DFT results

crystal	symmetry	method	surface energy by the RPA [J/m²]
rhombohedral Al4Si4C7	R-3m	RPA on RPBE's orbitals, for r2SCAN's lowest face	1.07
cubic VMo	Pm-3m	RPA on RPBE's orbitals, for r2SCAN's lowest face	3.05